Formula, Symmetry, System, Theory, Remark, Result
"clean NiSi(010) (Pnma setting, b the shortest axis)", -, "surface Ni atom (bonded to 4 Si, and to 2 C of the adsorbate; 0.2 Å above the adsorbate-free surface's top heavy atom) beside reacted Pt(MeCp)Me3 (split into C2H6Pt (on Ni and Si), C6H7 (on Ni and Si) and CH3 (on Si)), surface concentration Γ = 0.89 nm⁻²", r2SCAN ΔSCF on r2SCAN+rVV10 geometries, "its lab check passed, but had no case like this; the thin slab distorts; the surface is metastable, as it has a lower form; its calibration, in a metal, may not carry over; other products may be lower", "core-level Ni 2p3/2 binding energy (from the Fermi level, calibrated to one measured line) 853.00 eV"
diffusion of the pair of substitutional Zr and a vacancy on Si sites along the (112)[1-10] symmetric tilt grain boundary in C11b WSi2, -, -, PBEsol, not checked against measurements, "migration barrier (along [1-10]) 4.26 eV; migration barrier (along [11-1]) 5.00 eV; migration barrier in the easiest direction minus the bulk's 2.53 eV; migration barrier in the easiest direction minus the bulk's, plus the segregation energy -0.62 eV"
gas-phase dissociation TiH(vinyl)3⁻ (rearranged) → Ti(vinyl)3⁻ (rearranged) + H, -, -, ωB97M-V//ωB97X-D3(BJ), "not checked against measurements; unsure, as CCSD(T) disagrees; a ground state's spin is unsure", dissociation energy at 0 K 2.96 eV
zinc-blende GaAs, F-43m, "Sn on Ga's site next to a vacancy of Ga, charge 0, spin 1, about Cs symmetry, nucleus: Ga with 4 As at 2.44 to 2.47 Å, 2.44 Å from the atom with the most spin", HSE06, probably depends on the cell's size; the isotropic part lacks core polarization, isotropic ⁶⁹Ga hyperfine coupling a -23.3 MHz; axial ⁶⁹Ga hyperfine coupling b (A∥ = a + 2b) 1.35 MHz
Al(iPr-amd)(C2H5)2 adsorbed on Al/Cu-terminated θ-CuAl2(101), -, "iPr-amd: N,N'-diisopropylacetamidinate", RPBE//rev-vdW-DF2, the same calculation in rev-vdW-DF2 missed its lab check, "adsorption energy (negative if bound) 1.03 eV; formation energy (against Al(s), CH4(g), NH3(g) and H2(g)) 11.60 eV"
amorphous indium gallium zinc oxide with an atomic ratio of In:Ga:Zn = 5:1:6, -, "Zn atom (bonded to 4 O; 3.79 Å from the defect) at an O vacancy (charge +2; the missing O was bonded to 1 In and 3 Zn; nearest metals Zn at 2.2 Å, In at 2.3 Å, Zn at 2.3 Å, Zn at 2.9 Å and Zn at 3.7 Å)", HSE06 on r2SCAN geometries, such values missed their lab check; a learned potential made the glass; includes a lasting rearrangement of the glass, quadrupole coupling C_Q of ⁶⁷Zn 17.3 MHz
clean AlN(10-10), -, "F atom (bonded to C; F-C 1.34 Å; one of 6 alike) of intact adsorbed octafluorocyclobutane, surface concentration Γ = 1.08 nm⁻²", PBEsol ΔSCF on r2SCAN+rVV10 geometries, "not checked against measurements; less sure, as electrons probably drifted into a level that the hole pulls down", core-level F 1s binding-energy shift (relative to F bonded to C in gaseous C4F8) -0.60 eV
reaction chd* → cyclo[CH2CHCHCHCHCH]* + H* on Ru(0001) precovered with 1.9 chd per nm², -, "1.59 nm² cell, chd: 1,3-cyclohexadiene", r2SCAN+rVV10//rev-vdW-DF2, the same calculation in rev-vdW-DF2 missed its lab check on clean surfaces' barriers; the clean surface's cell may differ in width, "energy of the transition state less that on the clean surface, both relative to the gas 0.72 eV"
bare α-Al2O3(0001), -, "surface Al atom (bonded to 5 O; 1.5 Å below the adsorbate-free surface's top heavy atom) beside the adsorbed product of the step BCl3 → BCl2* + Cl*, coverage 0.73 per nm²", HSE06 ΔSCF on r2SCAN+rVV10 geometries, "its lab check passed, but had no case like this; its calibration, in a metal, may not carry over; the product may have lower forms", "core-level Al 2p3/2 binding energy (from the vacuum level of the adsorbate-free surface, calibrated to one measured line) 78.71 eV"
Si–N bond cleavage by aqueous H2F3⁻ in the silicon nitride cluster model Si(NH2)(OH)2-N(SiH3)2, -, "3 extra explicit H2O, [etchant] = 1 M, associative pathway", ωB97M-V/SMD//B3LYP-D4, this method missed its lab check, "Gibbs energy of the reactant complex relative to the separated reactants (25 °C) 0.3 kJ/mol; Gibbs energy of the first transition state relative to the separated reactants (Si-F forms, 25 °C) 16.0 kJ/mol; Gibbs energy of the first intermediate relative to the separated reactants (adduct, 25 °C) -29.0 kJ/mol; Gibbs energy of the second transition state relative to the separated reactants (Si-F forms and H transfer, 25 °C) -2.3 kJ/mol; Gibbs energy of the second intermediate relative to the separated reactants (adduct, 25 °C) -26.9 kJ/mol; Gibbs energy of the third transition state relative to the separated reactants (2 H transfers, 25 °C) 0.7 kJ/mol"
reaction Hf(N(CH3)2)(NH3)(Cp)* → Hf(N(CH3)2)(Cp)* + NH3* on Hf/N-terminated HfN(100), -, -, harmonic transition-state theory on optB88-vdW//rev-vdW-DF2, the same calculation in rev-vdW-DF2 missed its lab check on barriers, "log10 of the forward rate constant in s⁻¹ (200 °C) 11.0; log10 of the forward rate constant in s⁻¹ (300 °C) 11.4; log10 of the forward rate constant in s⁻¹ (400 °C) 11.7; log10 of the backward rate constant in s⁻¹ (300 °C, per site at unit coverages) 2.2"
V_O–S complex near the a-HfO2/a-InGaZnO4 interface, -, "within non-crystalline InGaZnO4, 0.8 Å from interface no. 1", HSE06, one site in one model; the passivant doesn't stay bonded at the defect; this method missed its lab check, isotropic S-33 hyperfine coupling of the atom with the most spin (charge state +5) 49.2 MHz
"aqueous conversion of [CeF3(OH)(H2O)3] (pentagonal bipyramidal, singlet) to [CeF3(OH)(H2O)2] (octahedral, singlet)", -, water in the balanced reaction taken as liquid, PBE0-D3(BJ)/SMD//B3LYP-D4 with no outer waters, not checked against measurements, standard Gibbs energy change at 25 °C -10.3 kJ/mol
bare InP(110), -, "O atom (in O3Ru; bonded to Ru, and to P and In of the surface) of reacted RuO4 (split into O3Ru (on In and P) and O (on In and P)), coverage 0.68 per nm²", PBEsol ΔSCF on r2SCAN+rVV10 geometries, "its lab check passed, but had no case like this; other products may be lower", "core-level O 1s binding energy (from the vacuum level of the adsorbate-free surface, calibrated to one measured line) 536.63 eV"
HfO2/SiO2 on Si(001), -, O atom (bonded to 1 B at 1.36 Å and 1 Si at 1.67 Å with an angle of 136°; bonded to the added B; 0.3 Å into the Si from the Si/SiO2 interface at the channel's upper face) at a Si dangling bond (backed by two Si and one O) with B in place of the Si (charge 0; 1.0 Å into the Si from the Si/SiO2 interface at the channel's upper face) in a stack, PBEsol ΔSCF on HSE06 geometries, atoms' shifts narrowly missed their lab check; one small model of the interface, core-level O 1s binding-energy shift (relative to the same atom without the defect) 0.38 eV; initial-state part of the O 1s shift (relative to the same atom without the defect) 0.47 eV; final-state (screening) part of the O 1s shift (relative to the same atom without the defect) -0.09 eV
wurtzite GaN, P63mc, "Al on Ga's site next to Cd on Ga's site, charge 0, spin 1/2, about Cs symmetry, nucleus: Ga with 4 N at 1.94 to 1.95 Å, 1.95 Å from the atom with the most spin", PBEsol on HSE06 geometries, -, quadrupole coupling eQVzz/h of ⁶⁹Ga 8.06 MHz; net spin on the atom (in its Voronoi cell) 0.000 electrons
"hydroxylated α-cristobalite SiO2(101) (single silanols, 4.9 OH/nm²)", -, "band of the rock of CH3 bonded to C (mixed with the C-C stretch of CH3 bonded to C; the 2nd highest in wavenumber of 3 such; 5 modes per cell) at the reacting site after the step O-H* + Mo(NtBu)2(NMe2)2 → O-Mo(NtBu)2(NMe2)* + HNMe2, in-plane cell area of 1.6 nm²", PBEsol, such values missed their lab check in r2SCAN+rVV10; the product may have lower forms, harmonic wavenumber (intensity-weighted mean) 911 cm-1
bare Ta(110), -, "C atom (bonded to H and 2 C, and to 2 Ta of the surface; C-C 1.45 to 1.50 Å, C-surface Ta 2.35 to 2.42 Å) of intact adsorbed pyridine, coverage 0.81 per nm²", r2SCAN ΔSCF on r2SCAN+rVV10 geometries, not checked against measurements, "core-level C 1s binding-energy shift (relative to C bonded to H and 2 C in gaseous pyridine, 1.39 and 1.39 Å from its heavy neighbours, after adding the adsorbate-free surface's work function) -1.60 eV; initial-state part of the C 1s shift (relative to C bonded to H and 2 C in gaseous pyridine, 1.39 and 1.39 Å from its heavy neighbours, after adding the adsorbate-free surface's work function) 1.53 eV; final-state (screening) part of the C 1s shift (relative to C bonded to H and 2 C in gaseous pyridine, 1.39 and 1.39 Å from its heavy neighbours, after adding the adsorbate-free surface's work function) -3.13 eV"
beta-Si3N4, P63/m, "Tc on Si's site, net spin 1 μB at charge -2 and 0 μB at charge -3, in a metastable form at charge -3", HSE06, one charge is never the lowest (negative U); a lower electronic state was found; such values missed their lab check, emission width at 0 K (hole capture at charge -3) 0.50 eV
O vacancy with added NH near the interface of amorphous SiO2 on amorphous InGaZnO4, -, "within non-crystalline SiO2, 0.3 Å from interface no. 1", HSE06, one site in one model; the passivant doesn't stay bonded at the defect, "net spin moment (charge state +4) 2 μB; largest Hirshfeld spin of one atom, on O (charge state +4) 0.87 μB"
gas-phase dissociation La(NH2)(OEt)2 → La(NH2)(OEt) + OEt, -, -, CCSD(T)//ωB97X-D3(BJ), not checked against measurements; a structure keeps a stray imaginary mode, bond dissociation energy at 0 K 4.73 eV
otherwise bare AlSb(110), -, "reaction PH3(g) + CH3* → PH2* + CH4(g) (exchange with a surface group; the molecule's H atom bonds to the surface group's C atom, and the rest of the molecule stays on the surface) at a surface Al atom, Sb-H at a neighbouring site, 1.61 nm² periodic surface cell", RPBE//r2SCAN+rVV10, not checked against measurements, "adsorption energy before reaction (negative if bound) -0.47 eV; reaction energy (from the separated reactants to the separated products) -0.33 eV; reaction energy (from the separated reactants to the adsorbed products, before desorption) -0.18 eV; desorption energy of the gaseous product -0.15 eV"
Ti(CH2)(CH3)Cp2 adsorbed on Si/Ti-terminated C54-TiSi2(131) (axes a < b < c), -, -, rev-vdW-DF2, "an adsorbate's ring lies on the surface, and has nearly left its metal", C-H bond length within the adsorbate 1.15 Å
transgranular (lattice) diffusion of As in fcc Rh, -, -, r2SCAN, this method missed its lab check, energy of the substitutional As above the most stable state of As there 0.00 eV; energy of the pair of substitutional As and a vacancy on Rh sites above the most stable state of As there 1.42 eV